Simulation summary

According to r2SCAN+rVV10, the etch step (*Ge)(*GeH)2GeH + H2O(g) → (*GeH)2GeH(OH) + *GeH (H2O breaking the Ge-Ge back bond) on H-terminated Ge(110) (one H per surface Ge atom) (lateral cell size: 1.36 nm²) (remark: the product has a lower form) has a ΔZPE of reaction, from isolated reactants to product of -0.03 eV. At the GGA-PBEsol level, the band of the bend of OH bonded to Hf and Si (one mode per cell) at the reacting site after the step O-HfI3* + H → O-HfI2* + HI (earlier: HfI4 binds at O-H and loses I as HI) on hydroxylated (101) face of α-cristobalite SiO2 with 4.9 OH nm⁻² present as single silanols (slab model with a cell area of 1.6 nm²) (remark: such values missed their lab check in r2SCAN+rVV10; the product may have lower forms) shows a harmonic frequency of 1117 cm^-1. At the r2SCAN-D4/SMD//B3LYP-D4 level, the aqueous cleavage of the In-N bond of In(OH)2(H2O)-NHIn(OH)2(H2O) (a cluster model of InN) by HF2⁻ (3 further explicit waters, etchant at 1 mol/L, a path on which the metal first binds the new group) (remark: this method missed its lab check; includes the metal's uptake of water; the metal may hold too few waters; forms with a further bridge, which can be much lower, were left out) shows a relative free energy of the product complex (PC) at 25 °C, with the sum of the isolated reactants set to zero of -89.3 kJ/mol. At the GGA-PBEsol level, the band of the symmetric C-H stretch of CH3 bonded to C (one mode per cell) at the reacting site after the step O-H* + AlEt3 → O-AlEt2* + C2H6 on hydroxylated monoclinic HfO2(-111) slab carrying 2.3 bridging and 2.3 terminal OH groups per square nanometer (slab model with a cell area of 1.3 nm²) (remark: not checked against measurements; the product may have lower forms) shows a surface-normal component of the infrared intensity per cell of 0.6 km/mol. According to harmonic transition-state theory on optB88-vdW//rev-vdW-DF2, the reaction Rh(acac)(cod)* → Rh(cyclo[CH2CH2CHCHCH2CHCHCH])(acac)* + H* on Rh(211) precovered with 5.6 Al per nm² (1.78 nm² cell, acac: acetylacetonate, cod: 1,5-cyclooctadiene) (remark: the same calculation in rev-vdW-DF2 missed its lab check on clean surfaces' barriers; it may split as it lands; may be too fast, as any rise to the separated fragments isn't counted) has a log10 k_fwd (s⁻¹) at 200 °C of -2.1, a log10 k_fwd (s⁻¹) at 300 °C of 0.4 and a log10 k_fwd (s⁻¹) at 400 °C of 2.1. According to r²SCAN, a vacancy–P defect pair (V_Si–P_Ge) in zinc-blende SiGe (space group No. 216) (chemically ordered alloy, total spin moment of 0 μ_B in the +1 charge state and 1 μ_B in the 0 charge state) (remark: the carrier changes its orbital on the way; one charge would lose its carrier to a band; such barriers missed their lab check, and real ones can be far lower) has a Marcus barrier height for electron trapping at the defect with charge +1 of 1.91 eV, a ΔEb for hole capture, q = 0 (classical, from potential energy curves along the configuration coordinate) of 0.03 eV and a Marcus barrier for valence-band hole capture by the 0 charge state of 0.03 eV. According to rev-vdW-DF2//r2SCAN+rVV10, β-Si3N4(0001) with 6.0 OH and 6.0 NH per nm², after adsorbing 1.3 HCl per nm² (in-plane supercell area: 1.50 nm2) (remark: a rebuilt layer, which a real surface needn't reach; the starting surface has a lower form) has a ΔE_vac vs. the unmodified surface (referenced to the potential deep in the slab) of 0.02 eV. At the HSE06 on r2SCAN geometries level, an O atom (bonded to 2 In and 2 Ga; to 1 In and 2 Ga without the defect; 3.84 Å from the defect) at an O vacancy (charge 0; the missing O was bonded to 2 In and 1 Zn; nearest metals In at 1.8 Å, Zn at 2.0 Å, In at 2.1 Å, In at 3.5 Å and Ga at 3.5 Å) in amorphous In-Ga-Zn-O (In:Ga:Zn = 4:2:3) (remark: such values missed their lab check; a learned potential made the glass) shows a ¹⁷O QCC (C_Q) of 3.25 MHz. At the r2SCAN with half a core hole level, an O atom (neighbours Zn at 1.91 Å (which has 2 O), Zn at 2.00 Å (4 O), Zn at 2.09 Å (4 O), In at 2.24 Å (6 O); 2.84 Å from the defect) at an O vacancy (charge 0; the missing O was bonded to 1 In and 3 Zn; nearest metals Zn at 1.3 Å, Zn at 1.5 Å, Zn at 2.1 Å, In at 2.6 Å and In at 3.4 Å) in a-InZnO (In:Zn = 1:5) (remark: such values missed their lab check; a learned potential made the glass; includes a lasting rearrangement of the glass) shows a chemical shift of the O K absorption edge onset vs. the same atom with the defect absent of -0.19 eV and an O K-edge XANES centroid shift (same atom, with defect minus without) of -0.28 eV. According to RPBE on r2SCAN geometries, Bi diffusion via vacancies in WSi2 (space group No. 139) (at a Si lattice site with a paired Si vacancy, rich limits bounded by the pure elements or by spontaneously forming vacancies, no competing compounds included) (remark: the same calculation in r2SCAN missed its lab check; may not be converged with the cell's size; diffusion in real samples may be far faster) has a Q with thermal equilibrium vacancies (W-rich limit) of 1.21 eV and a Q with thermal equilibrium vacancies (Si-rich limit) of 1.66 eV. According to r2SCAN ΔSCF, an In atom (with a share of the trapped electrons; neighbours O at 2.13, 2.26, 2.32, 2.33 and 2.60 Å; nearest metal In at 2.93 Å; 2.01 Å from the defect) at an O vacancy with one H 4.2 Å away (charge -1; as H on metal; the missing O was bonded to 2 In, 1 Ga and 1 Zn; the metals nearest to the vacant site are In at 1.6 Å, In at 2.0 Å, Zn at 2.2 Å, Ga at 3.3 Å and Ga at 3.4 Å) in amorphous form of InGaZnO4 (remark: not checked against measurements; a learned potential made the glass; metals trap two of the electrons, and in HSE06 such forms are almost never as stable as charge +1; without the cell's charged background, about 0.2 eV higher per unit of positive charge) has an In 3d binding energy relative to the average for indium in the defect-free film of -0.58 eV. According to DD-PBE0 on HSE06 geometries, Sc on Ga's site next to a vacancy of N in wurtzite GaN (space group P63mc) (charge +2, spin 1/2, about Cs symmetry, nucleus: Ga with 4 N at 1.92 to 2.00 Å, 6.04 Å from the atom with the most spin, mean of 2 alike) has a ⁶⁹Ga quadrupole coupling constant of 18.1 MHz and a ∫(ρ↑ − ρ↓) dV over the atom's Voronoi cell of 0.003 electrons. According to r²SCAN, Cu (space group No. 225) (sheared along [001] on (110), cell otherwise free to relax) (remark: past the first instability in r2SCAN) has a shear component of the Cauchy stress at an imposed shear strain of 17.5% of 13.7 GPa. According to r²SCAN, an O atom (bonded to 1 In and 2 Ga; 3.43 Å from the defect) at interstitial H (charge -1; as H on metal; nearest metals Ga at 1.8 Å, In at 2.0 Å, In at 2.1 Å, Ga at 3.0 Å and Ga at 3.6 Å) in amorphous In-Ga oxide (In:Ga = 1:2) (remark: such values missed their lab check; a learned potential made the glass; usually not the lowest form at this charge) has a ¹⁷O QCC (C_Q) of 5.09 MHz and an electric field gradient asymmetry parameter of 0.35. According to HSE, Sn on S's site in Ge4Se3S (space group P-1) (an ordered alloy) has a (2+/0) charge transition level above the VBM of 0.35 eV and a (2+/0) charge transition level below the CBM of 1.12 eV. According to r2SCAN on r2SCAN+rVV10 geometries, a Si atom (in C3H9Si; bonded to 3 C, and to O of the surface) of the adsorbed product of the step O-H* + SiMe3(NMe2) → O-SiMe3* + HNMe2 on hydroxylated wurtzite ZnO(10-10) slab with surface densities of 3.0 terminal OH, 3.0 bridging OH and 3.0 H2O per nm² (areal coverage of 0.75 per square nanometer) (remark: the product may have lower forms) has a Bader charge on Si in the ground state of 2.90 e, a net Bader charge of the core-ionized silicon atom, core-hole charge included of 2.30 e and a number of electrons gained by the adsorbate on core-hole formation from Bader analysis, which overestimates the charge transfer of 0.25.